ditungsten nitride (#141), unsupported (101) film with a thickness of 1.13 nm, made, thickness 18 atomic layers, W outermost on both faces, cuts 0.94 Å above the N/W layer beneath / r2SCAN meta-GGA (remark: magnetic here, unlike the bulk, perhaps spuriously; functionals differ widely on its moments) / highest atom-resolved magnetic moment 0.39 μB / algebraically smallest magnetic moment on any atom (largest moment defined as positive) -0.06 μB / sum of local magnetic moments per 18-atom cell 0.76 μB
Co (P63/mmc), free-standing 0.79 nm thick (0001) film, 4 atomic layers, with 9.6 H atoms/nm² adsorbed in an ordered layer on the top face / DFT (PBEsol) / highest atom-resolved magnetic moment 1.71 μB / algebraically smallest magnetic moment on any atom (largest moment defined as positive) -0.02 μB / sum of local magnetic moments per 9-atom cell 12.86 μB
Cu3Al (#59), freestanding [010]-oriented nanowire, 0.49 nm in diameter,, 8-atom periodic unit of composition Al2Cu6, a shorter than b / r2SCAN meta-GGA (remark: magnetic here, unlike the bulk, perhaps spuriously; another spin state competes) / highest atom-resolved magnetic moment 0.02 μB / algebraically smallest magnetic moment on any atom (largest moment defined as positive) 0.01 μB / sum of local magnetic moments per 8-atom cell 0.14 μB
niobium (#229), brittle cleavage parallel to the (111) crystallographic plane, cleaved between atomic layers spaced 0.95 Å apart / r2SCAN meta-GGA (remark: r2SCAN probably overstates the clean faces' magnetism) / maximum local magnetic moment at a rigid opening of 1.4 Å 0.38 μB / maximum local magnetic moment at a rigid opening of 1.9 Å 0.96 μB / maximum local magnetic moment at a rigid opening of 2.6 Å 1.12 μB / maximum local magnetic moment at a rigid opening of 3.6 Å 1.16 μB / maximum atomic moment m_max in the large-separation limit of rigid cleavage 1.17 μB